With r²SCAN+rVV10 shifted to the HSE06 gap, we obtain for CsBe2NpCl8 [R-3] a photon energy hν at the 1 per micron onset of direct absorption of 5.16 eV, a calculated optical absorption onset relative to E_g of 1.28 eV, a photon energy hν at the 10 per micron onset of direct absorption of 5.30 eV, a direct absorption coefficient at 589 nm of 0.00 per μm and a photovoltaic efficiency limit of a 0.5 μm film from direct optical transitions of 0.0 %.
Calculations on Na2PtO2 [Immm] with r²SCAN shifted to the HSE06 gap yield a photon energy hν at the 1 per micron onset of direct absorption of 3.32 eV, a calculated optical absorption onset relative to E_g of 0.23 eV, a photon energy hν at the 10 per micron onset of direct absorption of 3.60 eV, a direct absorption coefficient at 589 nm of 0.00 per μm and a photovoltaic efficiency limit of a 0.5 μm film from direct optical transitions of 2.0 %.